Calculated properties

Cr3+-activated Cs₂KGaF₆
functional: embedded-cluster CASCI(3,5) on r²SCAN orbitals
E_abs(⁴T_2): 1.739 eV
⁴T_2 Stokes shift: 0.343 eV
optical emission energy: 1.396 eV